| formula | theory | C-H distance in the transition state (breaking bond) [Å] | magnitude of the transition state's imaginary frequency (rigid slab) [cm-1] | net Bader charge on the adsorbate in the transition state [e] | zero-point correction to the forward barrier [eV] |
|---|---|---|---|---|---|
| CH3* → CH2* + H* on Mo(111) | rev-vdW-DF2 | 1.61 | 1141 | -0.82 | -0.15 |